First-principles data

When Be3MgGe4P8 (C2, monoclinic) (-2.25% (001) biaxial strain, out-of-plane dimension fixed) is calculated with HSE12, the computed smallest direct gap is 1.790 eV.
We ran G0W0+BSE on SbInO3 (Pnma, orthorhombic) (+3.6% [010]/[001] shear strain) and found that its refractive index at 589 nm including excitonic effects is 2.568.
We ran WC on In4SiO8 (C2/m, monoclinic) (at a pressure of 12 GPa) and found that its CBM effective mass is 0.18 m0.
When TiZrSr2O6 (P21/c, monoclinic) is calculated with HSE06, the computed bandgap is 4.24 eV.
We ran SG4 on B4AlP3Sb2 (Imm2, orthorhombic) and found that its density of states within about 0.2 eV of the Fermi energy is 0.169 states/eV per atom.
When AlAg2NaF6 (Fm-3m, cubic) (at a pressure of 4.5 GPa) is calculated with HSE06, the computed smallest direct gap is 4.801 eV and the harmonic mean of the directional hole effective masses is 3.209 m0.
When In2SeS (P-6m2, hexagonal) (+1% isotropic strain within the (0001) plane) is calculated with LDA, the energy difference ΔE with respect to the unstrained lattice is 1.113 meV/atom and the avg. in-plane stress (+ = tension) is 0.891 GPa.
We ran r2SCAN on Ag2MgSiTeSe3 (P1, triclinic) and found that its V/N is 26.5 Å^3/atom.
We ran HSE06 on MnAg2BaS4 (I222, orthorhombic) and found that its total magnetic moment per atom is 0.40 Bohr magnetons per atom.
We ran HSE06 on K2TeBr4I2 (C2/m, monoclinic) (-2% isotropic strain within the (010) plane) and found that its computed bandgap is 2.46 eV.
We ran PBEsol on Hg3SeTe2 (I-4m2, tetragonal) and found that its V/N is 32.7 Å^3/atom.
We ran PBEsol on InMoTiC (P63mc, hexagonal) and found that its lowest optical-branch frequency at the BZ center (negative for an imaginary mode) is 68.11 cm⁻¹.